Crystal & Space group & System & Theory & Remark & Result \\
\hline
ordered Cd$_{0.8}$Zn$_{0.2}$S & No. 186 & - & r²SCAN & - & cell volume per atom 24.2 Å3/atom \\
(10$\bar{1}$0)-oriented Li$_2$IrSi$_3$ surface & No. 194 & - & RPBE & on (10−10), next to Li and Si & RPBE energy barrier for dissociative chemisorption of N$_2$(g) 2.37 eV \\
(110)-oriented RuIn$_2$ surface & No. 225 & - & r²SCAN & - & surface formation energy 1.13 J m⁻² \\
La$_3$BiO$_7$ & No. 63 & missing O atom & r²SCAN, against HSE06's band edges & - & position of the defect's donor level below E$_{CBM}$ 1.23 eV; energy separation between the deepest defect level and the nearest band edge 1.23 eV \\
Ta3Os2 & Cmm2 & (111) surface & r²SCAN & - & surface formation energy 3.09 J m⁻² \\
(100)-oriented CoNi$_7$Si$_8$ surface & No. 2 & no spin & r²SCAN & - & surface formation energy 1.97 J m⁻² \\
Nb10Ge7 & P-31m & interstitial N & r²SCAN & - & N–host binding energy for a single guest atom 0.66 eV; lattice volume expansion due to a single nitrogen interstitial 2.2 Å3; change in the cell's net magnetic moment due to a single nitrogen interstitial 0.00 μ_B \\
ZnBeGe$_2$N$_4$ & No. 82 & - & r²SCAN & - & bulk modulus 197 GPa \\
AgFeV$_2$O$_7$ & No. 2 & - & r²SCAN+U & - & ρ$_{calc}$ 4.42 g/cm^3; energy relative to competing phases -3 meV per atom \\
Ge$_3$Sb$_2$O$_9$ & No. 176 & - & r²SCAN+rVV10 & without LO-TO splitting & maximum zone-center phonon frequency (no LO-TO splitting) 909 cm-1 \\
K$_2$Ca$_2$(CO$_3$)$_3$ & No. 146 & - & r²SCAN+rVV10 & - & self-trapped hole level depth 2.43 eV; self-trapping energy of the hole polaron 1.095 eV \\
HfTi$_2$N$_2$ & No. 71 & Br at an interstitial site & r²SCAN & - & Br–host binding energy for a single guest atom -1.84 eV; lattice volume expansion due to a single bromine interstitial 15.1 Å3; change in the cell's net magnetic moment due to a single bromine interstitial 0.00 μ_B \\